Calculated properties

With r2SCAN, we obtain for CaZn2H3O3F3 (Cm) a static dielectric constant of 7.3. Calculations on MgCdZnO₃ (P3̄m1) with r²SCAN-L yield a calculated smallest direct gap of 1.324 eV.